First-principles data

formula & case & functional & remark & result \\
\hline
SiO2 on Si(110) & Si dangling bond (backed by three Si, a centre of the Pb family) near the interface, 0.9 Å into the Si from interface 1, total charge 0, reaction: Si• + HCl → Si-Cl + H & LC-ωPBE & one path at one site in one model; the released atom ends up bonded, not free; not checked against measurements & activation energy of the forward reaction 0.37 eV; activation energy for the reverse reaction, E_a,r 1.42 eV; energy of the final state relative to the initial state -1.04 eV \\
•Si≡Si_2O defect in the near-interface region of HfO2/SiO2 on (001)-oriented Si (structural model 2) & 0.5 Å into the Si from interface 1, the upper (001) face of Si against SiO2, total charge +1, reaction: Si-H + H on an anion → bare Si + H2 & HISS & one path at one site in one model; the reactants have a lower arrangement; the same calculation in HSE06 missed its lab check & activation energy of the forward reaction 0.96 eV; energy of the final state relative to the initial state 0.17 eV \\
a Si dangling bond (backed by three Si) near the interface of SiO2 on Si0.75Ge0.25(001) strained to Si & 0.8 Å into the Si0.75Ge0.25 from interface 2, total charge 0, reaction: Si-H → H in one of that atom's back bonds & HSE06 & one path at one site in one model; this method missed its lab check & activation energy of the forward reaction 1.74 eV; activation energy for the reverse reaction, E_a,r 0.31 eV; energy of the final state relative to the initial state 1.43 eV \\
O vacancy in the near-interface region of SiO2 on polar-face 4H-SiC & 0.4 Å into the amorphous SiO2 from interface 2, the C face, (000-1), of 4H-SiC against SiO2, total charge 0, reaction: Si-C + H2 → Si-H + H-C & r²SCAN+rVV10 & one path at one site in one model; not checked against measurements & activation energy of the forward reaction 0.79 eV; activation energy for the reverse reaction, E_a,r 2.68 eV; energy of the final state relative to the initial state -1.89 eV \\
silicon dangling bond with two N neighbors and one O neighbor, near the interface between Si(001) and Si4O5N2 & 1.9 Å into the amorphous Si4O5N2 from interface 1, total charge 0, reaction: Si• + H2O → Si-OH + H & RPBE & one path at one site in one model; an end point may not be fully relaxed; more than one step, with one saddle converged; the path dips below its start; not checked against measurements & activation energy of the forward reaction 0.62 eV \\
an O vacancy near the interface of amorphous SiO2 on amorphous InGaZnO4 (model 2) & 1.8 Å into the amorphous SiO2 from interface 2, total charge +1, reaction: H in the O vacancy → the vacancy + H on a nearby anion & HSE06 & one path at one site in one model; not checked against measurements & activation energy of the forward reaction 2.21 eV; activation energy for the reverse reaction, E_a,r 0.38 eV; energy of the final state relative to the initial state 1.83 eV \\
an O vacancy near the interface of amorphous HfO2 on amorphous InGaZn4O7 & 5.5 Å into the amorphous HfO2 from interface 2, total charge +2, reaction: H in the O vacancy + H on a nearby anion → the vacancy + H2 & HSE06 & one path at one site in one model; the H2 is bound to the site; more than one step, with one saddle converged; the reactants have a lower arrangement; not checked against measurements & activation energy of the forward reaction 1.78 eV \\